- P21/c monoclinic phase of Hf$_{0.75}$Zr$_{0.25}$O$_{2}$ with Si dopants occupying 3.12% of cation sites, fully relaxed, single Hf$_{23}$Zr$_{8}$SiO$_{64}$ SQS: r2SCAN+rVV10 β angle 99.2 °, V per cation 34.39 Å3